Task: estimate the LDA (VWN) result for AlMo (I41/amd) (remark: doubtful: it includes the strain energy of another functional's geometry).
Answer: ΔE (vs. C2/m phase) -56.49 meV atom⁻¹

Q: What does MACE-MPA-0 (machine-learned potential) give for PdSnSe4 (P21/c) (remark: doubtful: it includes the strain energy of another functional's geometry)?
A: The ΔE (vs. C2/m phase) is 44.63 meV atom⁻¹.

Task: estimate the r2SCAN result for Cl1 H1 O1 Sr1 (P3m1, trigonal).
Answer: ΔE (vs. C2/m phase) 24.87 meV atom⁻¹

Task: estimate the non-SCC DFTB (tight binding) result for fluorite-type silicon dioxide.
Answer: ΔE (vs. C2/m phase) 1384 meV atom⁻¹

Q: What does SevenNet-0 (machine-learned potential) give for CaCu2Sn2 intermetallic (P4/nmm, tetragonal)?
A: The ΔE (vs. C2/m phase) is 24.31 meV atom⁻¹.

Task: estimate the MACE-MPA-0+D3(BJ) (machine-learned potential) result for scandium(III) oxide (Sc2O3) (R3m, rhombohedral).
Answer: ΔE (vs. C2/m phase) 66.21 meV atom⁻¹

Q: What does LDA give for Sb1 Se2 (Pa-3, cubic) (remark: doubtful: it includes the strain energy of another functional's geometry)?
A: The ΔE (vs. C2/m phase) is 166.9 meV atom⁻¹.

Task: estimate the r²SCAN+rVV10 result for As1 Sb1 (Fm-3m, cubic).
Answer: ΔE (vs. C2/m phase) 47.42 meV atom⁻¹

Task: estimate the r2SCAN result for C (Cmcm).
Answer: ΔE (vs. C2/m phase) 82.97 meV atom⁻¹

Q: What does MEAM (force field) give for B2 CoFe (Pm-3m, cubic)?
A: The ΔE (vs. C2/m phase) is -2.57 meV atom⁻¹.

Task: estimate the r2SCAN result for chromium diarsenide (CrAs2) (Cmc2_1, orthorhombic).
Answer: ΔE (vs. C2/m phase) 28.22 meV atom⁻¹

Q: What does HSE06+D3(BJ) give for CdI2-type silicon(IV) sulfide (P-3m1, trigonal) (remark: doubtful: it includes the strain energy of another functional's geometry)?
A: The ΔE (vs. C2/m phase) is -130.8 meV atom⁻¹.